{"formula": "Nd2MgIrO6", "sg": "P21/c", "xc": "DFT-r2SCAN", "theoretical density [g cm⁻³]": 8.22, "ΔE vs. competing phases [meV per atom]": -10}